Calculated properties

strontium (001) in contact with divanadium carbide (111) | r2SCAN+rVV10 | interfacial work of separation 1.78 J/m² | adhesion work (no more than twice the surface energy of the metal) 0.84 J/m² | contact angle θ 0 deg | interfacial spacing d 1.75 Å
wurtzite-stannite Cu₂MgSiSe₄ (010) covered by antifluorite magnesium silicide (111) | r2SCAN+rVV10 | interfacial work of separation 0.75 J/m² | shortest distance across the interface 2.21 Å | potential step due to the interface dipole -1.22 eV
CuZn (110) in contact with lanthanum oxide (0001) | r2SCAN+rVV10 (remark: this method failed a lab check: a work of adhesion's change between two substrates) | interfacial work of separation 0.81 J/m² | adhesion work (no more than twice the surface energy of the metal) 0.81 J/m² | contact angle θ 120 deg
P63/mmc Ta3AlC2(0001) on P63/mmc Ti2AlN(0001) | r2SCAN+rVV10 | interfacial work of separation 6.08 J/m² | shortest distance across the interface 2.97 Å | work function of Ta₃AlC₂ minus that of Ti₂AlN 0.26 eV
orthorhombic lanthanum yttrium oxide (100) covered by L12 CuAu₃ (100) | r2SCAN+rVV10 (remark: this method failed a lab check: work of separation) | interfacial work of separation 1.32 J/m²
Au(001) on S-ended Ti2SC(0001) (211 MAX structure) | r2SCAN+rVV10 | interfacial work of separation 1.44 J/m² | adhesion work (no more than twice the surface energy of the metal) 1.44 J/m² | contact angle θ 88 deg | interfacial spacing d 2.42 Å
orthorhombic dicalcium silicide (001) covered by wurtz-stannite Cu₂MgSiS₄ (010) | r2SCAN+rVV10 | interfacial work of separation 1.05 J/m² | shortest distance across the interface 2.18 Å | potential step due to the interface dipole 1.59 eV
hexagonal nickel antimonide (101̄1) covered by cubic dititanium carbide (100) | r2SCAN+rVV10 | interfacial work of separation 3.04 J/m² | shortest distance across the interface 1.88 Å | work function of Ti₂C minus that of NiSb -0.56 eV
orthorhombic scandium(III) sulfide (001) covered by rhombohedral germanium telluride (112̄0) | r2SCAN+rVV10 | interfacial work of separation 0.42 J/m² | shortest distance across the interface 2.46 Å | potential step due to the interface dipole 0.09 eV
P21/c HfO2(11-1) on Cmc21 Ag2GeS3(100) | r2SCAN+rVV10 | interfacial work of separation 0.40 J/m² | shortest distance across the interface 2.31 Å | potential step due to the interface dipole -0.24 eV
F-43m GaSb(110) on Fm-3m MgS(100) | r2SCAN+rVV10 | interfacial work of separation 0.27 J/m² | shortest distance across the interface 3.20 Å | potential step due to the interface dipole -0.11 eV
CuPd (110) in contact with ruthenium diboride (110) | r2SCAN+rVV10 | interfacial work of separation 3.72 J/m² | adhesion work (no more than twice the surface energy of the metal) 3.72 J/m² | contact angle θ 25 deg | interfacial spacing d 1.73 Å